Calculated properties

## Pb2WO5 [No. 12]
DD-RSH-CAM with spin-orbit coupling results
calculated Eg^dir − Eg (DD-RSH-CAM): 0.39 eV

## Sn3WO6 [R-3]
DD-RSH-CAM with spin-orbit coupling results
calculated Eg^dir − Eg (DD-RSH-CAM): 0.32 eV

## CuMg2GaSe4 [No. 82]
DD-RSH-CAM with spin-orbit coupling results
calculated Eg^dir − Eg (DD-RSH-CAM): 0.00 eV

## stannite-type CuZn2InSe4
DD-RSH-CAM with spin-orbit coupling results
calculated Eg^dir − Eg (DD-RSH-CAM): 0.00 eV

## CaHgO2 [No. 166]
DD-RSH-CAM with spin-orbit coupling results
calculated Eg^dir − Eg (DD-RSH-CAM): 0.44 eV

## K2SeS2 [No. 36]
DD-RSH-CAM with spin-orbit coupling results
calculated Eg^dir − Eg (DD-RSH-CAM): 0.00 eV

## HfO2 [No. 29]
DD-RSH-CAM with spin-orbit coupling results
calculated Eg^dir − Eg (DD-RSH-CAM): 0.30 eV

## Y2HgO4 [P-3m1]
DD-RSH-CAM with spin-orbit coupling results
calculated Eg^dir − Eg (DD-RSH-CAM): 0.21 eV

## KReO4 [No. 88]
DD-RSH-CAM with spin-orbit coupling results
calculated Eg^dir − Eg (DD-RSH-CAM): 0.00 eV

## SbSiTe3 [R-3]
DD-RSH-CAM with spin-orbit coupling results
calculated Eg^dir − Eg (DD-RSH-CAM): 0.00 eV

## AgMg2AlTe4 [No. 121]
DD-RSH-CAM with spin-orbit coupling results
calculated Eg^dir − Eg (DD-RSH-CAM): 0.00 eV

## CaPbTeO6 [No. 149]
DD-RSH-CAM with spin-orbit coupling results
calculated Eg^dir − Eg (DD-RSH-CAM): 0.18 eV

## ordered MgSe0.75S0.25 [No. 215]
DD-RSH-CAM with spin-orbit coupling results
calculated Eg^dir − Eg (DD-RSH-CAM): 0.00 eV

## ordered Li2Ge1.5Si0.5O5 [No. 1]
DD-RSH-CAM with spin-orbit coupling results
calculated Eg^dir − Eg (DD-RSH-CAM): 0.00 eV

## AgGaTeSe [No. 24]
DD-RSH-CAM with spin-orbit coupling results
calculated Eg^dir − Eg (DD-RSH-CAM): 0.00 eV

## ordered AgGaTe0.5S1.5 [No. 5]
DD-RSH-CAM with spin-orbit coupling results
calculated Eg^dir − Eg (DD-RSH-CAM): 0.00 eV

## Zn2SiS4 [No. 121]
DD-RSH-CAM with spin-orbit coupling results
calculated Eg^dir − Eg (DD-RSH-CAM): 0.26 eV

## Hf2(CN2)N2 [P-3m1]
DD-RSH-CAM with spin-orbit coupling results
calculated Eg^dir − Eg (DD-RSH-CAM): 0.32 eV

## MgZn2S3 [No. 9]
DD-RSH-CAM with spin-orbit coupling results
calculated Eg^dir − Eg (DD-RSH-CAM): 0.00 eV

## ordered InTe0.5Se0.5 [No. 160]
DD-RSH-CAM with spin-orbit coupling results
calculated Eg^dir − Eg (DD-RSH-CAM): 0.00 eV

## AuInTe2 [Ibam]
DD-RSH-CAM with spin-orbit coupling results
calculated Eg^dir − Eg (DD-RSH-CAM): 0.00 eV

## ordered In1.5Ga0.5O3 [No. 206]
DD-RSH-CAM with spin-orbit coupling results
calculated Eg^dir − Eg (DD-RSH-CAM): 0.08 eV

## Ti3GeO8 [No. 10]
DD-RSH-CAM with spin-orbit coupling results
calculated Eg^dir − Eg (DD-RSH-CAM): 0.00 eV

## ordered MgTe0.75S0.25 [No. 115]
DD-RSH-CAM with spin-orbit coupling results
calculated Eg^dir − Eg (DD-RSH-CAM): 0.00 eV